1. AlInP2 (P-4m2, #115), silicon on the aluminum site: DFT (r2SCAN) (remark: this charge state isn't settled) closest silicon–phosphorus distance, charge state 0 2.35 Å, Δr(Si) from the lattice site, q = 0 0.18 Å